Computed values

Q: What does HSE06 give for LaBiO2S in P2_1/m, monoclinic?
A: The avg. distance from S to its 11 NNs is 3.320 Å.